DFT results

With r2SCAN+rVV10, we obtain for a neutral Sn atom on Si's site in clean strained-Si (001) surface (2×1, +1.5% in-plane strain) (2.44 nm² surface cell) (remark: includes a rearrangement of the surface) a mean length of the Sn atom's bonds to the host (in the third atomic layer (under a dimer row)) of 2.77 Å.